pyrochlore Dy2Mo2O7; r²SCAN; shear modulus: 87 GPa; Young's modulus: 229 GPa
Sc3GeS2 (space group Immm, No. 71); r²SCAN; shear modulus: 66 GPa; Young's modulus: 160 GPa
CaY6Si2S14 (space group P3, No. 143); r²SCAN; shear modulus: 38 GPa; Young's modulus: 97 GPa
antifluorite dilithium telluride (space group Fm-3m, No. 225); r²SCAN; shear modulus: 20 GPa; Young's modulus: 48 GPa
LiGaO2 (space group Pna21); r²SCAN; shear modulus: 50 GPa; Young's modulus: 129 GPa
AgCd2GaTe4 (space group I-42m, No. 121); r2SCAN+rVV10; shear modulus: 15 GPa; Young's modulus: 41 GPa
Ru2BeGe (space group P4/mmm, No. 123); r2SCAN+rVV10; shear modulus: 112 GPa; Young's modulus: 291 GPa
h-MnScO3; r²SCAN; shear modulus: 79 GPa; Young's modulus: 209 GPa
rock-salt lithium chloride (space group Fm-3m, No. 225); r2SCAN+rVV10; shear modulus: 26 GPa; Young's modulus: 62 GPa; vs experiment: shear modulus 19.23 GPa (rock salt, 295 K, Hill average of single-crystal constants, ultrasonic pulse), Young's modulus 47.97 GPa (NaCl structure, polycrystal, 298 K, Voigt-Reuss-Hill average of single-crystal constants, from single-crystal elastic constants)
CaGaGeH (space group P3m1, No. 156); r²SCAN; shear modulus: 44 GPa; Young's modulus: 106 GPa
huebnerite manganese tungsten oxide; r2SCAN+U; shear modulus: 55 GPa; Young's modulus: 145 GPa
MnFe6Al3 (space group P2_1/m, No. 11); r²SCAN; shear modulus: 67 GPa; Young's modulus: 171 GPa
PH4Br (phosphonium bromide) (space group P4/nmm, No. 129); r2SCAN+rVV10; shear modulus: 12 GPa; Young's modulus: 30 GPa
YScO2(O2) (space group Cm); r²SCAN; shear modulus: 75 GPa; Young's modulus: 196 GPa
TiGeO3 (space group R-3, No. 148); r2SCAN+U+rVV10; shear modulus: 29 GPa; Young's modulus: 73 GPa
Mn4Co5Ga (space group P4/mmm, No. 123); r²SCAN; shear modulus: 112 GPa; Young's modulus: 280 GPa